Computed values

crystal	system	theory	remark	result
ML NbOBr$_2$ (structure type: NbOI$_2$)	under -4% biaxial strain, relaxed from a polar initial structure	GGA-PBEsol	not checked against measurements; it has no polar well	lattice constant along the metal-oxygen chain axis 3.709 Å; lattice constant along the halogen-bridged axis 6.687 Å; distance between the top and bottom atomic planes 4.21 Å; metal dimerization (long minus short metal-metal distance across the halogen bridges) 0.836 Å; 2D stress along the metal-oxygen chain axis (positive if tensile) -6.98 N/m; 2D stress along the halogen-bridged axis (positive if tensile) -2.89 N/m
an NbOI2-type monolayer of NbOI2	relaxed from a polar start	DFT-LDA	not checked against measurements; it has no polar well	lattice constant along the metal-oxygen chain axis 3.834 Å; lattice constant along the halogen-bridged axis 7.402 Å; distance between the top and bottom atomic planes 4.53 Å; metal dimerization (long minus short metal-metal distance across the halogen bridges) 1.231 Å